Simulation summary

[B2GP-PLYP-D3(BJ)//ωB97X-D3(BJ)] the gas-phase dissociative ionization e⁻ + InMeF(dmp) → InMeF + dmp⁺ (rearranged) + 2 e⁻, dmp: 3-dimethylaminopropyl (remark: not checked against measurements): reaction threshold energy from thermochemistry at 0 K = 8.28 eV
[ωB97M-V//r2SCAN+rVV10 with a CCSD(T) cluster correction] 2×1-reconstructed Ge(001), otherwise H-terminated, reaction SiH2* → Si* + H2(g) (elimination from an adsorbed fragment; the group's H leaves with one of its own H atoms) bridging neighbouring atoms of two dimers in one row (Ge and Ge), 2.56 nm² surface cell (remark: not checked against measurements): forward activation energy = 2.14 eV, reverse activation energy from the adsorbed products = 0.85 eV
[r2SCAN+rVV10] AlN(0001) slab in which three of every four top aluminum atoms carry NH2 and the fourth carries NH3, reaction N-H* + RuCp2 → N-Ru(C5H5)* + CpH (RuCp2 = bis(cyclopentadienyl)ruthenium), 1.00 nm² supercell (remark: not checked against measurements; the gaseous product is hardly bound there; the polar slab has an unscreened field): energy change of reaction from isolated reactants to adsorbed products = 2.99 eV
[r2SCAN with a full core hole] amorphous mixed oxide of indium, gallium and zinc in the atomic proportions 1:3:2, O atom (of those within 4 Å) whose 1s level changes most at an O vacancy (charge 0) (remark: such values missed their lab check; a learned potential made the glass): arithmetic mean of the oxygen K-edge onsets of 16 sites (defined at 0.25 Mb, 1 eV spectral broadening, energy axis calibrated with the measured ZnO peak) = 532.35 eV, lower end of the range of oxygen K-edge onsets across 16 sites (defined at 0.25 Mb, 1 eV spectral broadening, energy axis calibrated with the measured ZnO peak) = 531.50 eV, O K-edge onset (σ = 0.25 Mb, 1 eV broadening, calibrated to expt. ZnO peak, max. of 16 sites) = 532.98 eV, 1σ spread in the O K-edge onset energy across 16 sites = 0.41 eV, average O K-edge XAS onset for the 4 atoms with 2 Ga and 1 Zn nearest neighbors (σ_abs = 0.25 Mb, 1 eV broadening, calibrated against the measured peak of ZnO) = 532.71 eV, average O K-edge XAS onset for the 3 atoms with 1 Ga and 3 Zn nearest neighbors (σ_abs = 0.25 Mb, 1 eV broadening, calibrated against the measured peak of ZnO) = 532.12 eV
[LAK + defect scattering theory] orthorhombic titanium disilicide [No. 70], Cl_Si, a shortest, b intermediate, c longest (remark: not checked against measurements): average residual resistivity per at.% over crystal directions, dilute limit = 10.7 μΩ cm per at.%
[HSE06 on r2SCAN geometries] trigonal divanadium nitride [No. 162], vacancy-mediated migration of Al, occupying the V lattice site, associated with a missing V atom (remark: not checked against measurements; a hybrid on so coarse a k-mesh is unreliable in a metal; activation energies built on it missed their lab check): migration energy in the (001) plane = 1.07 eV
[HSE06 on r2SCAN geometries] amorphous InGaZnO4 (cooled at 3 K/ps), Ga atom (bonded to 4 O at 1.83 to 1.86 Å), defect-free, quenched sample 1 (remark: such values missed their lab check; a learned potential made the glass): nuclear quadrupole coupling constant C_Q of ⁷¹Ga = -17.8 MHz
[PBE0-D3(BJ)/SMD//B3LYP-D4] zinc–oxygen bond breaking in Zn(OH)(H2O)2–OZn(OH)(H2O)2 on reaction with H3PO4 in water (cluster model of an oxide of indium, gallium, zinc or tin, for example IGZO or ITO), with 3 extra explicit water molecules and 1 M etchant, route where the new group first attaches to the metal (remark: this method missed its lab check; the change with temperature is unreliable; the metal has fewer neighbors than in many solids, so may react far more easily than its film; the metal may hold too few waters; ωB97M-V's barriers on metals are below measured ones; forms with a further bridge, which can be much lower, were left out): log₁₀(k_TST/s⁻¹) per bond (80 °C, [etchant] = 1 M) = 9.6, log₁₀(k_TST/s⁻¹) per bond (160 °C, [etchant] = 1 M) = 10.2
[r2SCAN molecular dynamics] bare Pt(111), one impact of a neutral 4 eV Xe atom, incident at 45° from the normal, on a line that passes 0.70 Å from Pt at the top and 1.57 Å from Pt at the top, slab at 0 K, depths below the host's highest atom, negative above it (remark: one trajectory, not a mean): lattice kinetic energy of the slab at time 1.3 fs = 0.00 eV, lattice kinetic energy of the slab at time 27.2 fs = 0.00 eV, lattice kinetic energy of the slab at time 53.7 fs = 0.00 eV, lattice kinetic energy of the slab at time 80.2 fs = 0.00 eV, lattice kinetic energy of the slab at time 107.5 fs = 0.02 eV, lattice kinetic energy of the slab at time 137.1 fs = 0.13 eV
[r2SCAN ΔSCF on r2SCAN+rVV10 geometries] bare (001) surface of monoclinic HfO2, surface O atom (bonded to Hf, and to O of the adsorbate; 0.7 Å above the adsorbate-free surface's top heavy atom) beside reacted O3 (split into O2 (on Hf) and O (on Hf and O)), adsorbed at a surface density of 0.95 × 10¹⁴ per cm² (remark: its lab check passed, but had no case like this; the surface is metastable, as it has a lower form; other products may be lower; less sure, as electrons probably drifted into a level that the hole pulls down): O 1s XPS binding energy referred to the vacuum level of the surface before adsorption and calibrated to a single measured peak = 538.34 eV, EB(O 1s) − EB(substrate O 1s) = 2.30 eV, O 1s XPS shift due to final-state effects, measured from the substrate's own peak = -0.59 eV
[RPBE//rev-vdW-DF2] loss of one H atom from adsorbed SiH2F2 to the surface, forming SiHF2* and H*, on Si-terminated NbSi2(10-12): barrier height from the adsorbed reactant to the transition state = 0.08 eV, Ea,app (from the gas-phase reactant) = -0.08 eV
[r2SCAN + T-matrix and Boltzmann transport] wurtzite gallium(III) nitride [No. 186], Cd_Ga, N_defect = 1e20 cm^-3, charge state -1, free-carrier scattering omitted (remark: this method missed its lab check on dopants that give free carriers; the defect's scattering is probably a little low): mean phonon-defect scattering rate τ⁻¹ at 1 THz from the force-constant perturbation VK alone = 0.044 ns⁻¹, mean phonon-defect scattering rate τ⁻¹ at 1.5 THz from the force-constant perturbation VK alone = 0.24 ns⁻¹, mean phonon-defect scattering rate τ⁻¹ at 2 THz from the force-constant perturbation VK alone = 0.87 ns⁻¹, mean phonon-defect scattering rate τ⁻¹ at 3 THz from the force-constant perturbation VK alone = 11 ns⁻¹, mean phonon-defect scattering rate τ⁻¹ at 4 THz from the force-constant perturbation VK alone = 86 ns⁻¹, mean phonon-defect scattering rate τ⁻¹ at 6 THz from the force-constant perturbation VK alone = 36 ns⁻¹
[scalar-relativistic Hartree-Fock] single gas-phase pair of neutral N and Pd atoms, collision: head-on, energy: CM frame, electronic state: lowest found (remark: not checked against measurements): distance of closest approach at 3 eV = 1.486 Å, distance of closest approach at 10 eV = 1.258 Å, distance of closest approach at 30 eV = 1.046 Å, distance of closest approach at 100 eV = 0.819 Å, distance of closest approach at 300 eV = 0.632 Å, distance of closest approach at 1000 eV = 0.431 Å
[r2SCAN+rVV10] monoclinic P21/c Hf0.5Zr0.5O2 with 12.5% cation-site Ga doping and 3.12% of O sites vacant for charge compensation, on a (001) polar-phase template at 0% epitaxial strain, in its own energetically favored orientation, one Hf14Zr14Ga4O62 quasirandom configuration: CN_eff(Ga) = 5.1, average bond length of Ga = 1.962 Å, CN_eff(Hf) = 6.6, average bond length of Hf = 2.121 Å, CN_eff(Zr) = 6.4, average bond length of Zr = 2.128 Å
[PBEsol ΔSCF on r2SCAN+rVV10 geometries] (101) face of alpha-cristobalite SiO2 carrying 4.9 hydroxyls per square nanometre as single silanols, surface O atom (bonded to H and Si, and to Hf of the adsorbate; level with the adsorbate-free surface's top heavy atom) beside the adsorbed product of the step O-Hf(C5H5)(NMe2)2* + H2O → O-Hf(NMe2)2(OH)* + CpH (earlier: HfCp(NMe2)3 binds at O-H and loses NMe2 as HNMe2), adsorbed at a surface density of 0.61 × 10¹⁴ per cm² (remark: its lab check passed, but had no case like this; the product may have lower forms): O 1s XPS binding energy referred to the vacuum level of the surface before adsorption and calibrated to a single measured peak = 539.24 eV, EB(O 1s) − EB(substrate O 1s) = 1.30 eV
[r2SCAN meta-GGA] NiSi2 [Fm-3m], B on Ni's site (remark: the real crystal may never be dilute in its defects): point-defect relaxation volume from a 192-site supercell calculation = -0.7 Å³, d_min(defect–Si) = 2.29 Å, Bader charge on the B point-defect atom = -1.00 e